First-principles data

Formula; System; Functional; Remark; Result
amorphous Si3N4 with 4.3 NH2 and 4.3 NH per nm²; "reaction [C2H3O2]* + Ru(chd)(CO)3 → [C2H3O2]Ru(chd)(CO)2* + CO (Ru(chd)(CO)3 = tricarbonyl(1,3-cyclohexadiene)ruthenium) at a full inhibitor layer of acetic acid (bound by AcOH + NH2* → C2H3O2* + NH3; 4.3 per nm²), less one molecule per cell,, 1.16 nm² cell, gas at 10 Pa"; transition-state theory on r²SCAN+rVV10; "not checked against measurements; from a constrained structure, not a true saddle; its edge-sharing tetrahedra may be unusually reactive; one patch of a glass that a learned potential made; the slab has a lower form; with estimated vibrations"; "log10 of the attempt frequency for reaction from the adsorbed state in s⁻¹ at 250 °C 13.8; lg(k/s⁻¹) for the reaction starting from the adsorbed state, 250 °C -4.6"
gaseous ScH(OMe)2; name: hydridodimethoxoscandium; ωB97M-V//ωB97X-D3(BJ); -; "hydrogen 1s content of the orbital vacated by vertical electron removal 68 %; scandium 4s content of the orbital vacated by vertical electron removal 12 %; scandium 3d content of the orbital vacated by vertical electron removal 8 %; oxygen 2p content of the orbital vacated by vertical electron removal 7 %; proportion of the orbital vacated on vertical ionisation lying outside the occupied shells of the free atoms 5 %; RMS radius of the orbital vacated by vertical ionization 1.5 angstrom"